DFT results

r²SCAN+rVV10 gives TcAgLiBr6 in P-31c an energy above hull (E_hull) of 16 meV per atom, a cohesive energy (E_coh) of 3.06 eV/atom and a ρ of 4.98 g/cm^3.